Computed values

According to r²SCAN on HSE06 geometries, a Zn substitutional neighboring a N substitutional (ZnSi–NSi) in diamond cubic Si [Fd-3m] (charge 0, spin 1/2, about Cs symmetry, nucleus: Si with 4 Si at 2.36 to 2.38 Å, 2.36 Å from the atom with the most spin, mean of 2 alike) (remark: the isotropic part lacks core polarization) has an isotropic HFCC of ²⁹Si of -14.5 MHz and an anisotropic HF interaction constant b for ²⁹Si (defined by A∥ = a + 2b) of -5.29 MHz.